Relaxed structures from a DFT study of SiH3Cl adsorbed on Ru/Si-terminated CsCl-type RuSi(110) precovered with 2.1 tmm per nm²

They can include metastable forms and reference structures, such as a clean host or a free molecule. Learned potentials proposed many of the starting structures, and made any amorphous part.

A slab (C8ClH15Ru32Si33), relaxed in rev-vdW-DF2 with the first 32 atoms held:
89
Lattice="10.1525 0 0 -3.3842 9.5719 0 0 0 25" pbc="T T F"
Ru 0.846 1.196 6
Si 3.384 1.196 6
Ru 5.922 1.196 6
Si 8.46 1.196 6
Si 0 3.59 6
Ru 2.538 3.59 6
Si 5.076 3.59 6
Ru 7.614 3.59 6
Ru -0.846 5.982 6
Si 1.692 5.982 6
Ru 4.23 5.982 6
Si 6.768 5.982 6
Si -1.692 8.375 6
Ru 0.846 8.375 6
Si 3.384 8.375 6
Ru 5.922 8.375 6
Si 0 0 8.072
Ru 2.538 0 8.072
Si 5.076 0 8.072
Ru 7.614 0 8.072
Ru -0.846 2.393 8.072
Si 1.692 2.393 8.072
Ru 4.23 2.393 8.072
Si 6.768 2.393 8.072
Si -1.692 4.786 8.072
Ru 0.846 4.786 8.072
Si 3.384 4.786 8.072
Ru 5.922 4.786 8.072
Ru -2.538 7.179 8.072
Si 0 7.179 8.072
Ru 2.538 7.179 8.072
Si 5.076 7.179 8.072
Ru 0.889 1.186 10.08
Ru 5.881 1.21 10.082
Si 8.464 1.194 10.144
Si -0.021 3.556 10.123
Ru 7.588 3.624 10.082
Ru 5.946 8.338 10.08
Si 3.409 8.406 10.123
Si 3.383 1.201 10.208
Ru 2.51 3.611 10.159
Si 5.092 3.578 10.223
Ru -0.82 5.964 10.152
Si 1.694 5.981 10.154
Ru 4.2 6.001 10.158
Si 6.764 5.983 10.208
Si -1.718 8.394 10.221
Ru 0.873 8.357 10.152
Ru -0.833 2.407 12.064
Si -0.036 7.205 12.121
Ru 4.222 9.556 12.064
Si 5.068 0.025 12.201
Si 1.701 2.371 12.222
Ru 4.246 2.395 12.222
Si 3.409 4.769 12.163
Ru 5.927 4.771 12.221
Si 8.435 4.786 12.202
Ru -2.541 7.191 12.222
Si 5.1 7.178 12.222
Ru -0.858 9.571 12.222
Ru 0.844 4.78 12.351
Ru 2.544 7.183 12.35
Si 6.85 2.336 12.507
Si 10.071 0.058 12.557
H 0.527 4.529 13.97
H 2.673 7.566 13.97
Si 1.526 6.1 14.224
C 10.053 0.071 14.536
C 6.931 2.278 14.497
C 4.449 2.487 14.467
C 5.732 3.127 14.544
C 5.907 4.549 14.467
C -2.455 7.371 14.476
C -0.998 9.43 14.476
C -2.279 8.791 14.559
H 4.443 1.46 14.838
H 3.604 3.084 14.816
H 6.873 4.898 14.838
H 5.062 5.147 14.816
H -1.603 6.769 14.806
H -0.147 8.827 14.806
H 2.403 0.882 14.856
H 0.05 1.08 14.937
H 6.793 1.26 14.879
H 7.845 2.748 14.879
H 6.738 7.013 14.856
H 5.767 9.166 14.937
H 0.515 6.816 15.05
Cl 2.67 5.291 15.807

A slab (C8ClH15Ru32Si33), relaxed in rev-vdW-DF2 with the first 32 atoms held:
89
Lattice="10.1525 0 0 -3.3842 9.5719 0 0 0 25" pbc="T T F"
Ru 0.846 1.196 6
Si 3.384 1.196 6
Ru 5.922 1.196 6
Si 8.46 1.196 6
Si 0 3.59 6
Ru 2.538 3.59 6
Si 5.076 3.59 6
Ru 7.614 3.59 6
Ru -0.846 5.982 6
Si 1.692 5.982 6
Ru 4.23 5.982 6
Si 6.768 5.982 6
Si -1.692 8.375 6
Ru 0.846 8.375 6
Si 3.384 8.375 6
Ru 5.922 8.375 6
Si 0 0 8.072
Ru 2.538 0 8.072
Si 5.076 0 8.072
Ru 7.614 0 8.072
Ru -0.846 2.393 8.072
Si 1.692 2.393 8.072
Ru 4.23 2.393 8.072
Si 6.768 2.393 8.072
Si -1.692 4.786 8.072
Ru 0.846 4.786 8.072
Si 3.384 4.786 8.072
Ru 5.922 4.786 8.072
Ru -2.538 7.179 8.072
Si 0 7.179 8.072
Ru 2.538 7.179 8.072
Si 5.076 7.179 8.072
Ru 0.889 1.181 10.08
Ru 5.93 1.173 10.101
Si -0.004 3.586 10.139
Ru 2.583 3.568 10.097
Ru 7.585 3.626 10.079
Si 1.668 5.946 10.146
Ru -0.885 6.021 10.094
Ru 4.184 6.003 10.142
Ru 0.879 8.343 10.138
Ru 5.895 8.368 10.096
Si 3.383 1.206 10.212
Si 8.481 1.22 10.179
Si 5.109 3.579 10.236
Si 6.773 5.989 10.215
Si -1.721 8.402 10.236
Si 3.398 8.39 10.151
Si 5.045 0.086 12.132
Ru -0.822 2.429 12.085
Ru 0.822 4.759 12.084
Si 0.023 7.123 12.136
Ru 4.262 2.43 12.228
Si 3.323 4.795 12.152
Ru 5.895 4.815 12.22
Ru -2.518 7.219 12.229
Si 5.157 7.18 12.172
Ru -0.806 9.547 12.221
Si 1.704 2.371 12.272
Si 8.435 4.789 12.271
Ru 2.551 7.192 12.35
Ru 4.249 9.56 12.26
Si -0.031 0.157 12.738
Si 6.92 2.396 12.724
H 7.71 0.155 13.95
H 2.167 6.929 13.95
Si 3.181 8.478 14.214
C 4.313 2.693 14.456
C 5.592 4.84 14.479
C -2.308 7.362 14.461
C -0.659 9.242 14.478
C 0.275 0.15 14.643
C 6.804 2.66 14.635
C 5.539 3.432 14.568
C -1.984 8.756 14.571
H 4.669 5.38 14.692
H 0.138 8.524 14.691
H 3.412 3.24 14.756
H -1.509 6.674 14.759
H 2.885 0.664 14.891
H 4.378 1.692 14.887
H 6.492 5.299 14.884
H 6.871 7.114 14.885
H 0.578 1.146 14.99
H 7.656 3.248 15.002
H 2.191 9.278 14.99
H 6.703 1.723 15.196
H 6.191 9.343 15.217
Cl 4.268 7.671 15.839

A slab (C8ClH15Ru32Si33), relaxed in rev-vdW-DF2 with the first 32 atoms held:
89
Lattice="10.1525 0 0 -3.3842 9.5719 0 0 0 25" pbc="T T F"
Ru 0.846 1.196 6
Si 3.384 1.196 6
Ru 5.922 1.196 6
Si 8.46 1.196 6
Si 0 3.59 6
Ru 2.538 3.59 6
Si 5.076 3.59 6
Ru 7.614 3.59 6
Ru -0.846 5.982 6
Si 1.692 5.982 6
Ru 4.23 5.982 6
Si 6.768 5.982 6
Si -1.692 8.375 6
Ru 0.846 8.375 6
Si 3.384 8.375 6
Ru 5.922 8.375 6
Si 0 0 8.072
Ru 2.538 0 8.072
Si 5.076 0 8.072
Ru 7.614 0 8.072
Ru -0.846 2.393 8.072
Si 1.692 2.393 8.072
Ru 4.23 2.393 8.072
Si 6.768 2.393 8.072
Si -1.692 4.786 8.072
Ru 0.846 4.786 8.072
Si 3.384 4.786 8.072
Ru 5.922 4.786 8.072
Ru -2.538 7.179 8.072
Si 0 7.179 8.072
Ru 2.538 7.179 8.072
Si 5.076 7.179 8.072
Ru 0.886 1.182 10.079
Ru 5.962 1.172 10.133
Si 0.009 3.583 10.137
Ru 2.566 3.557 10.08
Ru 7.568 3.619 10.086
Ru -0.89 6.016 10.086
Ru 4.218 6.009 10.105
Ru 0.881 8.346 10.133
Ru 5.894 8.377 10.104
Si 3.37 1.205 10.211
Si 8.522 1.196 10.169
Si 5.04 3.626 10.24
Si 1.713 5.924 10.169
Si 6.761 5.987 10.223
Si -1.74 8.396 10.24
Si 3.4 8.364 10.158
Si 5.013 0.043 12.133
Ru -0.837 2.44 12.089
Si 6.831 2.404 12.115
Ru 0.807 4.761 12.089
Si 0.01 7.115 12.114
Si 1.713 2.377 12.248
Ru 4.277 2.393 12.219
Ru 5.902 4.779 12.234
Si 5.129 7.141 12.166
Ru -2.538 7.197 12.235
Ru -0.835 9.527 12.218
Si 8.442 4.798 12.315
Ru 2.556 7.169 12.317
Ru 4.251 9.556 12.317
Si -0.043 0.178 12.813
Si 3.207 4.773 12.808
H 7.592 0.415 13.943
H 2.138 7.061 13.943
Si 3.194 8.51 14.205
C 4.733 2.349 14.447
C -0.64 9.101 14.444
C 5.902 4.548 14.475
C -2.329 7.272 14.479
H 5.695 1.867 14.644
C 4.712 3.763 14.578
H 0.133 8.351 14.638
C -1.981 8.654 14.58
C 0.318 0.093 14.698
C 3.401 4.455 14.693
H 6.829 4.034 14.752
H -1.539 6.566 14.755
H 2.947 0.491 14.909
H 3.889 1.842 14.909
H 5.813 5.549 14.893
H 6.848 7.026 14.893
H 2.599 3.795 15.05
H 2.18 9.229 15.02
H 0.68 1.066 15.057
H 3.448 5.376 15.284
H 6.232 9.318 15.287
Cl 4.337 7.699 15.797

A slab (C8ClH15Ru32Si33), relaxed in rev-vdW-DF2 with the first 32 atoms held:
89
Lattice="10.1525 0 0 -3.3842 9.5719 0 0 0 25" pbc="T T F"
Ru 0.846 1.196 6
Si 3.384 1.196 6
Ru 5.922 1.196 6
Si 8.46 1.196 6
Si 0 3.59 6
Ru 2.538 3.59 6
Si 5.076 3.59 6
Ru 7.614 3.59 6
Ru -0.846 5.982 6
Si 1.692 5.982 6
Ru 4.23 5.982 6
Si 6.768 5.982 6
Si -1.692 8.375 6
Ru 0.846 8.375 6
Si 3.384 8.375 6
Ru 5.922 8.375 6
Si 0 0 8.072
Ru 2.538 0 8.072
Si 5.076 0 8.072
Ru 7.614 0 8.072
Ru -0.846 2.393 8.072
Si 1.692 2.393 8.072
Ru 4.23 2.393 8.072
Si 6.768 2.393 8.072
Si -1.692 4.786 8.072
Ru 0.846 4.786 8.072
Si 3.384 4.786 8.072
Ru 5.922 4.786 8.072
Ru -2.538 7.179 8.072
Si 0 7.179 8.072
Ru 2.538 7.179 8.072
Si 5.076 7.179 8.072
Ru 0.88 1.183 10.089
Ru 5.89 1.207 10.08
Ru 2.569 3.573 10.1
Ru 7.592 3.621 10.081
Ru -0.87 6.007 10.1
Ru 4.256 5.96 10.099
Ru 5.945 8.35 10.084
Ru 0.818 8.392 10.099
Si 3.387 1.198 10.213
Si 8.459 1.201 10.162
Si 0.004 3.597 10.162
Si 5.095 3.581 10.232
Si 1.693 5.984 10.172
Si 6.77 5.985 10.212
Si -1.702 8.388 10.23
Si 3.383 8.375 10.162
Ru -0.837 2.421 12.078
Ru 0.851 4.792 12.119
Ru 2.538 7.176 12.115
Ru 4.221 9.559 12.08
Si 5.08 0.005 12.23
Si 1.7 2.401 12.229
Ru 4.241 2.409 12.216
Si -1.694 4.794 12.23
Si 3.345 4.812 12.204
Ru 5.912 4.789 12.218
Ru -2.525 7.19 12.214
Si 0.039 7.154 12.205
Si 5.08 7.181 12.22
Ru -0.838 9.563 12.216
Si 10.082 0.068 12.505
Si 6.852 2.336 12.548
C 10.083 0.099 14.483
C 6.851 2.35 14.525
C 4.365 2.581 14.467
C 5.65 3.208 14.549
C 5.82 4.626 14.473
C -2.446 7.386 14.464
C -2.26 8.803 14.532
C -0.969 9.415 14.472
H 3.517 3.201 14.778
H 4.957 5.227 14.78
H -1.597 6.779 14.796
H 6.74 7.037 14.834
H -0.128 8.79 14.793
H 2.451 0.865 14.852
H 0.09 1.113 14.867
H 6.699 1.343 14.933
H 4.337 1.563 14.859
H 7.756 2.824 14.922
H 6.776 4.99 14.854
H 5.786 9.215 14.885
Cl 3.622 7.662 15.894
H 5.532 6.167 17.493
Si 4.818 7.468 17.58
H 5.786 8.597 17.593
H 3.947 7.511 18.783

A slab (C8ClH15Ru32Si33), relaxed in rev-vdW-DF2 with the first 32 atoms held:
89
Lattice="10.1525 0 0 -3.3842 9.5719 0 0 0 25" pbc="T T F"
Ru 0.846 1.196 6
Si 3.384 1.196 6
Ru 5.922 1.196 6
Si 8.46 1.196 6
Si 0 3.59 6
Ru 2.538 3.59 6
Si 5.076 3.59 6
Ru 7.614 3.59 6
Ru -0.846 5.982 6
Si 1.692 5.982 6
Ru 4.23 5.982 6
Si 6.768 5.982 6
Si -1.692 8.375 6
Ru 0.846 8.375 6
Si 3.384 8.375 6
Ru 5.922 8.375 6
Si 0 0 8.072
Ru 2.538 0 8.072
Si 5.076 0 8.072
Ru 7.614 0 8.072
Ru -0.846 2.393 8.072
Si 1.692 2.393 8.072
Ru 4.23 2.393 8.072
Si 6.768 2.393 8.072
Si -1.692 4.786 8.072
Ru 0.846 4.786 8.072
Si 3.384 4.786 8.072
Ru 5.922 4.786 8.072
Ru -2.538 7.179 8.072
Si 0 7.179 8.072
Ru 2.538 7.179 8.072
Si 5.076 7.179 8.072
Ru 0.881 1.187 10.083
Ru 5.889 1.206 10.082
Ru 2.57 3.574 10.099
Ru 7.593 3.62 10.081
Ru -0.87 6.008 10.099
Ru 4.256 5.959 10.101
Ru 5.944 8.348 10.082
Ru 0.817 8.392 10.101
Si 3.383 1.194 10.215
Si 8.459 1.196 10.166
Si 0.002 3.593 10.161
Si 5.093 3.576 10.233
Si 1.691 5.981 10.173
Si 6.768 5.981 10.215
Si -1.709 8.386 10.234
Si 3.382 8.372 10.163
Ru -0.836 2.414 12.082
Ru 0.846 4.785 12.117
Ru 2.538 7.175 12.116
Ru 4.218 9.554 12.084
Si 5.076 0.002 12.232
Si 1.693 2.388 12.235
Ru 4.231 2.401 12.216
Si 3.341 4.81 12.198
Ru 5.91 4.777 12.219
Si 8.455 4.787 12.233
Si 0.038 7.148 12.2
Ru -2.528 7.18 12.217
Si 5.082 7.181 12.226
Ru -0.849 9.556 12.219
Si 10.07 0.066 12.554
Si 6.852 2.336 12.558
C 10.092 0.044 14.525
C 6.829 2.338 14.533
C 4.341 2.56 14.469
C 5.793 4.608 14.471
C -2.43 7.335 14.476
C -2.247 8.75 14.549
C -0.96 9.371 14.474
C 5.623 3.19 14.551
H 3.49 3.176 14.781
H 4.928 5.21 14.768
H -1.576 6.726 14.79
H 6.759 6.984 14.847
H -0.113 8.748 14.783
H 2.456 0.817 14.869
H 0.102 1.05 14.928
H 6.678 1.328 14.932
H 4.315 1.541 14.857
H 7.727 2.813 14.942
H 6.745 4.972 14.862
H 5.805 9.148 14.936
Cl 3.495 7.593 16.026
H 3.7 5.153 17.583
Si 4.084 6.58 17.739
H 5.558 6.709 17.878
H 3.394 7.182 18.909

A slab (C8H12Ru32Si32), relaxed in rev-vdW-DF2 with the first 32 atoms held:
84
Lattice="10.1525 0 0 -3.3842 9.5719 0 0 0 25" pbc="T T F"
Ru 0.846 1.196 6
Si 3.384 1.196 6
Ru 5.922 1.196 6
Si 8.46 1.196 6
Si 0 3.59 6
Ru 2.538 3.59 6
Si 5.076 3.59 6
Ru 7.614 3.59 6
Ru -0.846 5.982 6
Si 1.692 5.982 6
Ru 4.23 5.982 6
Si 6.768 5.982 6
Si -1.692 8.375 6
Ru 0.846 8.375 6
Si 3.384 8.375 6
Ru 5.922 8.375 6
Si 0 0 8.072
Ru 2.538 0 8.072
Si 5.076 0 8.072
Ru 7.614 0 8.072
Ru -0.846 2.393 8.072
Si 1.692 2.393 8.072
Ru 4.23 2.393 8.072
Si 6.768 2.393 8.072
Si -1.692 4.786 8.072
Ru 0.846 4.786 8.072
Si 3.384 4.786 8.072
Ru 5.922 4.786 8.072
Ru -2.538 7.179 8.072
Si 0 7.179 8.072
Ru 2.538 7.179 8.072
Si 5.076 7.179 8.072
Ru 0.88 1.185 10.082
Ru 5.888 1.208 10.082
Ru 2.568 3.574 10.099
Ru 7.593 3.618 10.082
Ru -0.871 6.005 10.099
Ru 4.255 5.959 10.099
Ru 5.945 8.347 10.082
Ru 0.816 8.391 10.099
Si 3.385 1.197 10.213
Si 8.461 1.197 10.163
Si 0.003 3.594 10.162
Si 5.092 3.579 10.23
Si 1.692 5.982 10.174
Si 6.769 5.982 10.213
Si -1.707 8.386 10.231
Si 3.381 8.371 10.162
Ru -0.832 2.412 12.079
Ru 0.847 4.787 12.118
Ru 2.538 7.177 12.117
Ru 4.217 9.553 12.079
Si 5.074 0.002 12.23
Si 1.695 2.391 12.23
Ru 4.232 2.405 12.215
Si 3.345 4.814 12.201
Ru 5.912 4.781 12.215
Si 8.458 4.787 12.231
Ru -2.527 7.185 12.215
Si 0.04 7.151 12.201
Si 5.079 7.177 12.23
Ru -0.847 9.56 12.215
Si 10.071 0.058 12.532
Si 6.851 2.335 12.535
C 10.076 0.055 14.507
C 6.844 2.34 14.509
C 4.357 2.561 14.467
C 5.638 3.192 14.539
C 5.806 4.611 14.467
C -2.423 7.356 14.468
C -2.255 8.774 14.539
C -0.973 9.405 14.468
H 3.507 3.175 14.783
H 4.944 5.208 14.783
H -1.56 6.759 14.784
H -0.123 8.79 14.784
H 2.434 0.853 14.853
H 0.072 1.064 14.91
H 6.696 1.332 14.914
H 4.335 1.541 14.853
H 7.745 2.816 14.913
H 6.76 4.972 14.853
H 6.775 6.994 14.853
H 5.79 9.151 14.91
